DFT results

Formula & Case & Method & Remark & Shortest bond from adsorbate H to surface Ir [Å] & Largest C-H bond length change upon adsorption [Å] & Largest C-N bond length change upon adsorption [Å] & Largest Si-N bond length change upon adsorption [Å] \\
\hline
SiMe3(NMe2) adsorbed on Ir(111), with a quarter layer of O in fcc hollows (2×2) & coverage 0.98 per nm², intact & r²SCAN+rVV10 & at best metastable, as a reacted form is lower in r2SCAN+rVV10 & 1.79 & 0.140 & -0.074 & 0.043 \\